First-principles data

crystal & space group & case & method & remark & result \\
\hline
CaH$_{2}$O$_{2}$ & P$\bar{3}$m1 & neutral V$_\text{H}$, 70-atom cell & GGA-PBEsol & - & total spin magnetic moment of the cell 1 Bohr magnetons; maximum atom-resolved spin moment 0.789 Bohr magnetons \\
Sr$_{2}$In$_{3}$ & C2/m & Pb$_\text{In}$ (site 1 of 3), 1 in 18 & GGA-PBEsol & - & ΔE$_{sub}$ -0.20 eV \\
Mg$_{5}$PdAg$_{4}$(110) slab & P4/mmm & 9.2 Å film & HSE06 hybrid DFT & - & E$_{vac}$ − E$_{F}$ 4.03 eV \\
Ga6AlAs4Sb3 & Cm & - & TPSSh & - & calculated energy gap between occupied and unoccupied states 0.151 eV \\
Au4AgCu2 & Pbam & Pd substituting for Au (12-fold site), 1 in 16 & GGA-PBEsol & - & ΔE$_{sub}$ -0.16 eV \\
CuSbF$_{6}$ & P$\bar{3}$1c & - & r²SCAN+D4 & - & electronic DOS in a window of about ±0.4 eV centered on the Fermi energy 0.553 states/eV per atom \\
ZnAlPS & Cm & - & PET-OMat-S (machine-learned potential) & - & bulk modulus B$_{0}$ 74 GPa \\
RbTl$_{2}$InBr$_{4}$ & P2/m & Hg$_\text{Tl}$ (site 1 of 2), 1 in 8 & WC & doubtful: it includes the strain energy of another functional's geometry & ΔE$_{sub}$ 1.92 eV \\